Q: What does r²SCAN ΔSCF on r²SCAN+rVV10 geometries give for a C atom (in C8H17N2Ni; bonded to H, N and 2 C; C-N 1.47 Å, C-C 1.52 to 1.53 Å) of the adsorbed product of the step O-H* + Ni(iPr-amd)2 → O-Ni(iPr-amd)* + HiPr-amd (iPr-amd = N,N'-diisopropylacetamidinato) on α-cristobalite SiO2(101) surface with 4.9 single silanol groups per nm² (0.61 nm⁻² coverage) (remark: its lab check passed, but had no case like this; the product may have lower forms)?
A: The C 1s binding energy (referenced to the vacuum level of the adsorbate-free surface, calibrated to one measured line) is 291.35 eV.